{"formula": "GaAl₃AsSb₃", "sg": "R3m", "case": "uniaxial strain ∥ [1-100]: +3%, transverse dimensions constant", "xc": "r2SCAN", "remark": "without LO-TO splitting", "top optical phonon [cm-1]": 348}
{"formula": "MgCuAl4", "sg": "C2/m", "case": "on the lattice of MgAgAl4", "xc": "EAM (force field)", "remark": "without LO-TO splitting", "top optical phonon [cm-1]": 320}
{"formula": "ZnAl₄As₄S", "sg": "R3m", "case": "+2.4% equibiaxial strain in (0001)", "xc": "r²SCAN+D3(BJ)-ATM", "remark": "without LO-TO splitting", "top optical phonon [cm-1]": 451}
{"formula": "B7P2Bi3Sb2", "sg": "R3m", "xc": "PBEsol", "remark": "without LO-TO splitting", "top optical phonon [cm-1]": 744}